| compound | symmetry | system | theory | remark | E_f [eV atom⁻¹] |
|---|---|---|---|---|---|
| orthorhombic InNi2ZrAl | #65 | - | LDA | - | -0.4 |
| monoclinic SnGeSeTe | #6 | two-dimensional (2D) nanosheet, number of layers: 1 | LDA | doubtful: it includes the strain energy of another functional's geometry | -0.1 |